compound, symmetry, case, functional, remark, result
Ta2HfSe6, C2/m, -, r2SCAN+rVV10, -, layer thickness between outermost atomic planes 3.31 angstrom; monolayer strain on release from the crystal 0.0 %; interlayer spacing in the crystal 6.26 angstrom; shortest distance between atoms in adjacent layers 3.65 angstrom
In2GeS4(201), C2/m, "top layer S, then S and In, from the bulk band edges", r²SCAN, -, valence band maximum below the vacuum level 5.24 eV
hexagonal Pd2Ge, P-62m, dilute As solute, r²SCAN, it replaces Ge; with a chemical potential of -1.15 eV for the replaced atom, solution energy E_sol (elemental solute reference) -0.89 eV
monoclinic ZrO2, P21/c, Hf on Zr's site next to interstitial F, r²SCAN, Hf_Zr–F_i(+1) can rearrange into a lower defect; Hf_Zr–F_i can rearrange into a lower defect, E(0/1+) - E_VBM 0.03 eV
dysprosium aluminate(100), Pnma, "top layer 2 O, then Dy, from the bulk band edges", HSE06, 4f levels left out, valence band maximum below the vacuum level 7.83 eV
scandium tantalate, Pnc2, vanadium-on-Sc substitution, r2SCAN with HSE06 band edges, further charges may be stable, "spectral width of the emission at room temperature (h⁺ capture, initial q = 0) 0.63 eV"
V5As4, I4/m, "(100) surface, ending in As over V", r²SCAN, -, tensile surface stress τ averaged over in-plane directions -0.1 N/m
MoLuO4(11-1), C2/c, "top layer half a plane of O, then Mo", r2SCAN+U, -, energy of occupied surface states above the valence band maximum 0.16 eV; tensile surface stress τ averaged over in-plane directions -1.4 N/m